First-principles data

Calculations on the reaction O-Ti(C5Me5)(OMe)2* + O3 → O-Ti(OMe)2(C5Me5O3)* (oxidant's insertion; following O-H* + Ti(C5Me5)(OMe)3 → O-Ti(C5Me5)(OMe)2* + MeOH; the grafted Ti is bonded to one O of the surface) on α-cristobalite SiO2(101) with 4.9 single silanols per nm² (1.63 nm² cell) with transition-state theory on HSE06-D3(BJ)//r2SCAN+rVV10 (remark: not checked against measurements; one determinant describes ozone poorly) yield a log₁₀ of the rate of crossing the barrier from the gas, per free site, in s⁻¹, at p = 1 Torr and T = 100 °C of -2.7, a log₁₀ of the rate of crossing the barrier from the gas, per free site, in s⁻¹, at p = 1 Torr and T = 200 °C of -1.8, a log₁₀ of the rate of crossing the barrier from the gas, per free site, in s⁻¹, at p = 1 Torr and T = 300 °C of -1.2 and a log₁₀ of the rate of crossing the barrier from the gas, per free site, in s⁻¹, at p = 1 Torr and T = 400 °C of -0.7.